DFT results

crystal	symmetry	system	method	calculated gap at face [eV]
AgSbAsO6	C2/c	(11-2) surface, ending in O over O and O	r²SCAN	0.61